## a-In–Ga–Zn–O with cation ratio In:Ga:Zn = 10:1:1, O atom (bonded to 4 In and 1 Zn at 2.19 to 2.46 Å), pristine structure from quench run 7
r²SCAN with semicore states results
remark: such values missed their lab check; a learned potential made the glass
quadrupole coupling C_Q of ¹⁷O: 0.72 MHz